Computed values

Crystal & Space group & Method & Remark & HSE06 limiting barrier height for carriers from InP [eV] & VBO for holes coming from InP (HSE06, most stable face) [eV] & Conduction-band discontinuity with respect to InP (HSE06 hybrid functional, lowest-energy surface) [eV] \\
\hline
ZnBeSi₂N₄ (110) & I-4 & band alignment (HSE06, as a correction to r2SCAN+rVV10) & from the mean of two faces 0.9 eV apart & 1.63 & 1.63 & 1.72 \\